When lisitsynite (KBSi2O6) (at a pressure of 1.5 GPa) is calculated with r²SCAN+D3(BJ)-ATM, the mean electron mass is 0.52 electron masses.